Calculated properties

(11-20) SnMgN2 surface in P3m1, slab thickness = 8.6 Å | HSE03 | E_vac − E_VBM: 5.63 eV
Ni3Si in P4/mmm, neutral Ni vacancy (V_Ni) (site 2 of 2), Si-rich chemical potentials, 32 atoms per supercell, biaxial ε_∥ = +2% in (001) | DFT-PBE | energy of formation: 1.00 eV
Ru4Ge3Si in R3, neutral Si vacancy (V_Si), 32-atom host supercell, chemical potentials taken from the elemental phases | PET-OMAD-S (machine-learned potential) | energy of formation: 3.23 eV
(1 0 0) FeB-type HfSi surface in Pnma, slab thickness = 13.6 Å | DFT (LDA) | average nearest-neighbour interatomic distance: 2.530 Å | vertical distance between the film's topmost and bottommost nuclei: 11.96 Å | shortest interatomic contact: 2.403 Å
TiHf3Se8 in C2/m | SevenNet-0 (machine-learned potential) (remark: doubtful: it includes the strain energy of another functional's geometry) | E_form: -1.28 eV/atom
Sb2SeTe2 in R3m, 2D sheet, 3-layer | PBEsol+D3(BJ) | cleavage energy: 0.83 J/m^2
KScO2 in R-3m, (11-20) surface, 4.8 Å film | hybrid DFT (HSE06) | E_vac − E_VBM: 4.51 eV
Ge3Si3N8 in Imm2, neutral Ge vacancy (V_Ge) (4-fold site), supercell of 28 atoms | DFT-PBEsol (remark: doubtful) | cell spin magnetic moment: 0.125 μB | maximum atom-resolved spin moment: 0.019 μB
(1 0 0) CaN2 surface in I4/mmm, slab thickness = 5.3 Å | PBE+D4 (remark: doubtful: it includes the strain energy of another functional's geometry) | surface formation energy: 0.77 J/m^2
(0 0 1) tetragonal γ-AlLiO2 surface, slab thickness = 9.4 Å | HSE06@PBE | computed energy band gap: 5.52 eV
Mo3WSe2Te6 in P3m1, Fe at the W position (Fe_W), 1 of 4 replaced | rVV10 | length of lattice vector a: 3.541 Å | c: 27.87 Å | average distance from the dopant site to its 6 nearest neighbors: 2.633 Å | change in cell volume per atom: 0.034 %
Pd2Pt in P-3m1, Co at the Pd position (Co_Pd) (next to 12 Pd), 1 of 16 replaced | r²SCAN+rVV10 | cell spin magnetic moment: 9.724 μB | maximum atom-resolved spin moment: 2.406 μB
(1 0 0) Al2SeS surface in Pmn2_1, slab thickness = 9.4 Å | PBE0@PBE | conduction band minimum below the vacuum level: 3.55 eV
SrZrO3 in Pnma, (001) surface, 5.8 Å film | DFT-PBE (remark: doubtful: it includes the strain energy of another functional's geometry) | surface formation energy: 1.10 J/m^2
Cd2SeTe in P2, neutral Se vacancy (V_Se) (site 2 of 2), 24-atom host supercell, chemical potentials taken from the elemental phases | AM05 (remark: doubtful: it includes the strain energy of another functional's geometry) | energy of formation: 2.90 eV
TaC in Immm | DFT (r2SCAN) | density of states within about 0.4 eV of the Fermi energy: 0.296 states/eV per atom